Computed values

When Ga3 Zr2 [#63] is calculated with optB86b-vdW, the electronic density of states near the Fermi level (within about 0.2 eV) is 0.463 states/eV per atom.

We ran OFR2 on Ir1 Mo1 Si1 [#189] and found that its electronic density of states near the Fermi level (within about 0.2 eV) is 0.887 states/eV per atom.